We ran GGA-PBE on SrSnHf2O6 (strontium tin hafnium oxide) (space group No. 123) (remark: doubtful: it includes the strain energy of another functional's geometry) and found that its formation enthalpy is -2.95 eV per atom.

When Ba2ZrPbO6 (barium zirconium lead oxide) (space group No. 123) is calculated with AM05, the effective mass of electrons is 0.19 m_e.

When ordered NbW0.5Mo0.5 (space group No. 25) (+2% biaxial strain in the (001) plane) is calculated with GGA-PBE, the distance from Nb to its farthest first-shell neighbor is 3.292 Å and the εzz (z normal to the (001) plane) is -2.012 %.

We ran GGA-PBEsol on Cs2Ge2Br3I3 (space group Cm) (-2.4% biaxial strain in the (001) plane) (remark: doubtful: the gap is so narrow that the bands may be inverted) and found that its effective mass of electrons is 0.14 m_e.

When ordered Mg0.5Cd0.5Se0.75Te0.25 (space group No. 8) is calculated with GGA-PBE, the atomic volume is 29.9 Å^3/atom.

We ran PET-MAD-S 1.6 (machine-learned potential) on B2 YZn (space group Pm-3m) (+2% biaxial strain in the (111) plane, other dimensions held) and found that its energy relative to the unstrained structure is 8.602 meV atom⁻¹ and its average of the two in-plane principal stresses (tension taken as positive) is 2.903 GPa.

When NdCoSi4 (space group Cmmm) is calculated with GGA-PBE, the formation enthalpy is -0.18 eV per atom.

When Ca1 Hf1 Ir1 O6 Sr1 (space group No. 82) is calculated with GGA-PBE, the magnetic moment per atom is 0.09 μB per atom.

We ran GGA-PBE on ordered In0.125Al0.875N (space group No. 8) (remark: doubtful: it includes the strain energy of another functional's geometry) and found that its formation enthalpy is -1.18 eV per atom.

When Ti2NbVO8 (space group Cmm2) (at 12 GPa) is calculated with RPBE, the magnetic moment per atom is 0.16 μB per atom.

When InGa5N6 (indium gallium nitride) (space group No. 157) (+1% biaxial strain in the (10-10) plane) is calculated with PET-MAD-S 1.6+D3(BJ) (machine-learned potential), the atomic volume is 12.0 Å^3/atom.

When AuSn (space group Pm-3m) is calculated with MACE-MPA-0 (machine-learned potential), the incompressibility is 68 GPa.

When ordered PbS0.5Se0.5 (space group No. 123) (+1% uniaxial strain along [001]) is calculated with GGA-PBEsol (remark: without LO-TO splitting), the top zone-centre optical mode is 96 cm⁻¹.

When ordered In0.2Ga0.2Al0.6As (space group No. 160) (+0.75% biaxial strain in the (0001) plane) is calculated with GFN1-xTB (tight binding), the energy relative to the unstrained structure is 0.881 meV atom⁻¹ and the average of the two in-plane principal stresses (tension taken as positive) is 0.821 GPa.

We ran optB88-vdW on the Ta-W-Al compound TaWAl6 (space group No. 187) and found that its DOS near EF (about ±0.2 eV) is 0.606 states/eV per atom.

When Zr5Ge3 (space group P63/mcm) (+3% uniaxial strain along [0001]) is calculated with GGA-PBEsol, the average Poisson strain is -0.454 %.